First-principles data

NbVPd$_{2}$ (P4/mmm, tetragonal), in the unit cell of TaNbPd$_{2}$ / DFT-PBEsol / mean density of states in a window of roughly ±0.2 eV centred on E$_{F}$ 0.990 states/eV per atom / ⟨v$_{F}$⟩ 3.676 10⁵ m/s
Hf$_{2}$SnSb$_{3}$ (P$\bar{4}$m2, tetragonal), +2.25% isotropic strain within the (100) plane / HISS / mean density of states in a window of roughly ±0.2 eV centred on E$_{F}$ 0.303 states/eV per atom / E$_{strained}$ − E$_{unstrained}$ 11.84 meV atom⁻¹ / ⟨σ$_{∥}$⟩ (tension positive) 3.472 GPa